Calculated properties

With r2SCAN+U, we obtain for LaVF5 (space group C2/c) a magnetic transition temperature (MFA) of 1.4 K, a Curie–Weiss temperature of 1.4 K and a magnon bandwidth of 0.48 meV.

With r2SCAN+U+rVV10, we obtain for trigonal RbBiNiCl6 (space group P312) a valence band effective density of states N_v at room temperature of 1.5e+21 per cm³, a separation of the two highest valence bands in the VBM spin channel of 0.35 eV and a magnitude of the VBM offset between spin channels of 0.06 eV.

Calculations on orthorhombic potassium oxopentachlororhenate(V) (space group Pnma) with r2SCAN+rVV10 yield a hole mass along the b-axis of 2.8 m_e and a m_h* (∥ a) of 30 m_e.

Calculations on tetragonal CsNa2VO4 (space group I-42m) with DFT (r2SCAN) yield an effective hole mass parallel to the ab plane of 2.1 m_e and a c-axis hole effective mass of 4.0 m_e.